[r2SCAN+rVV10] TiCl4 adsorbed on bare MgO(100), coverage 0.71 per nm², intact (remark: a bond of the surface opens): shortest bond from adsorbate Cl to surface Mg = 2.65 Å, shortest bond from adsorbate Ti to surface O = 1.77 Å, largest change in Ti-Cl bond length on adsorption = 0.145 Å